Calculations on Sr$_{2}$Zn$_{3}$InAl$_{4}$ (P$\bar{4}$m2, No. 115) with DFT (r2SCAN) yield a free-carrier plasma energy without interband screening of 5.12 eV, a lowest principal unscreened plasma frequency of 4.28 eV, a first (lowest) plasmon energy of 12.13 eV, a solar absorptance at zero transmittance of 41 %, a visible light transmittance of a 10 nm film of 20 % and a spectral width of the hyperbolic regime of 0.00 eV.
Calculations on Hf3Nb2B6 (Cmmm) with DFT (r2SCAN) yield a density of states at the Fermi energy of 0.28 per eV per atom.
Calculations on ordered ZnIn$_{0.5}$Ga$_{4.5}$ (P6/mmm, No. 191) with DFT (r2SCAN) yield a maximum ρλ over the transport axes of 9.89 ×10⁻¹⁶ Ω m².
With DFT (r2SCAN), we obtain for La2(CN2)NI (Cmmm) a ΔE$_{hull}$ of 0.0 meV atom⁻¹, a cohesive energy of 5.84 eV/atom, a volumetric mass density of 5.50 g/cm^3 and a formation energy with SOC of -1.390 eV/atom.